Computed values

| Compound | Space group | System | Method | Remark | Density of electronic states g(E) within roughly 0.4 eV on either side of the Fermi level [states/eV per atom] |
|---|---|---|---|---|---|
| Ti₂TaRu₃ | P4/mmm | - | DFT (PBE) | - | 0.543 |
| Mo₃ReS₆Se₂ | Cm | neutral Mo monovacancy (VMo) (site 2 of 3), 24-atom cell | DFT-LDA | - | 0.406 |
| Rb2Zn3GeAs4 | C222 | S substituting for As, 25% S | DFT (PBEsol) | - | 0.158 |
| Ba₂PtLiAs₂ | Amm2 | - | DFT (PBEsol) | doubtful | 0.394 |
| CuAl₅ | P3̄m1 | neutral Al monovacancy (VAl) (site 2 of 5), 48-atom cell | r2SCAN meta-GGA | - | 0.345 |
| NbP (niobium phosphide) | P6̄m2 | under +1.5% of biaxial strain in the (0001) plane | MS2 | - | 0.290 |
| TaSiC2 | P63mc | N substituting for C (3-fold site), 25% N | DFT (PBE) | - | 0.362 |
| Pt (platinum) | Fm3̄m | Pd at a substitutional site (PdPt), 1 in 27 | DFT (PBE) | doubtful | 1.544 |
| PdAu | R3̄m | - | WC | doubtful | 0.641 |
| α-ThSi2-type LaSi2 | I41/amd | Ge substituting for Si, 1 in 20 | DFT-LDA | - | 0.500 |
| NbMoN₂ | P6₃/mmc | Pb incorporated on the Nb sublattice (PbNb), 1 in 8 | DFT (PBE) | - | 0.314 |
| MnCoAlSi | F4̄3m | - | r2SCAN meta-GGA | doubtful | 0.595 |